rev-vdW-DF2 predicts that W(110) with one W atom 2.2 Å below the surface replaced by Rh has a Rh z-coordinate relative to the top atoms of the clean slab (positive towards vacuum) of -2.26 angstrom, a Rh off-centering distance of 0.10 angstrom, a shortest Rh–W distance of 2.71 angstrom, a Bader charge on Rh of -0.74 e and a maximum host-atom displacement Δr_max of 0.07 angstrom.

DFT (r2SCAN) predicts that layered hexagonal (held flat) ZnO with Li on 4.17% of the cation sites and Al on 4.17% of the cation sites (stress-free, one quasi-random Zn44Li2Al2O48 cell) (remark: not checked against measurements) has an energy relative to the wurtzite phase of 107.3 meV per formula unit.

harmonic transition-state theory on rev-vdW-DF2 gives the reaction Nb(CH3)3Cl2* → Nb(CH2)(CH3)2Cl2* + H* on Si-terminated NbSi2(10-12) precovered with 3.3 N(CH3)2 per nm² (1.53 nm² cell) (remark: this method missed its lab check on clean surfaces' barriers; the layer rearranges into a higher form than its reference, and a lower one may exist; the search may have missed a lower arrangement of the layer; may be too fast, as any rise to the separated fragments isn't counted) a log10 k_f(200 °C) in s⁻¹ of 9.3, a log10 k_f(300 °C) in s⁻¹ of 10.0, a log10 k_f(400 °C) in s⁻¹ of 10.5 and a log10(reaction probability per collision from the gas) at 300 °C, site blocking by the layer ignored of -4.9.

rev-vdW-DF2 gives an ordered monolayer of the thiol C12H26S (R-SH → RS* + ½ H2, R = dodecyl) on pristine Cu(110) (packing density 3.72 molecules/nm², 1 per supercell) (remark: this kind of calculation missed its lab check; without the metal adatoms that real thiolates bind; such tilts were far too large) a chain tilt angle from the surface normal of 50 °.